Crystal; Case; Theory; Result
product complex for the gas-phase silylation reaction ZrF4 + SiH2Cl2 → Zr(SiHCl2)F3 + HF; singlet spin state; ωB97X-D3(BJ); "Zr–F distance (bond broken in the reaction) 2.32 Å; Mayer bond index of the Zr-F bond that the reaction cleaves 0.25; H–Si distance (bond broken in the reaction) 2.70 Å; Mayer bond index of the H-Si bond that the reaction cleaves 0.00; zirconium–silicon distance for the bond that the reaction forms 2.77 Å; Mayer bond order of the new Zr–Si bond made by the reaction 0.78"
homogeneous gas reaction ZrF4 + SiF2 → Zr(SiF3)F3 (bond insertion); -; ωB97X-D3(BJ); "reacting Zr-F bond length in reactant 1 1.90 Å; Zr–F Mayer bond order in the first reactant (reacting bond) 0.92; Hirshfeld partial charge on the Zr atom of the first reactant 1.06 e"